KAgZrS3 [P21/m] by DFT-r2SCAN -> effective mass of electrons 1.00 m_0
MgCa2As2 [#36] by r2SCAN+rVV10 -> mean Bader basin volume V_Bader of Ca 15.0 Å3, mean Bader basin volume V_Bader of Mg 6.8 Å3, mean Bader basin volume V_Bader of As 44.1 Å3
C11H8Br2 [#2] by r2SCAN+rVV10 -> electron effective mass mn* (density of states) 2.9 m_0, effective DOS Nc (T = 300 K) 1.2e+20 cm^-3, energy separation to the next conduction band 0.17 eV, effective hole mass 2.2 m_0, density of states effective mass of holes 2.1 m_0, Nv at 300 K 7.7e+19 cm^-3
Mn2VO4(OH) [Pnma] by r2SCAN+U -> mean Bader basin volume V_Bader of Mn 10.2 Å3, mean Bader basin volume V_Bader of V 7.6 Å3, mean Bader basin volume V_Bader of O 14.8 Å3, mean Bader basin volume V_Bader of H 1.9 Å3